DFT results

r2SCAN meta-GGA run on diffusion of the interstitial N along the coincidence interface of tetragonal WSi2(110) with Ti-terminated TiN(111), 4:9 surface unit cells, twist angle 0.2°, in-plane strain in TiN of 1.2% and 0.4% (remark: this method missed its lab check; an idealized interface) finished: energy of the defect at the boundary minus that of the same defect in bulk WSi₂ = -3.89 eV
GGA-PBEsol run on diffusion of the pair of substitutional P and a vacancy on Si sites along the (114)[1-10] symmetric tilt grain boundary in C11b WSi2 (remark: not checked against measurements) finished: energy of the defect at the boundary minus that of the same defect in bulk WSi₂ = -1.73 eV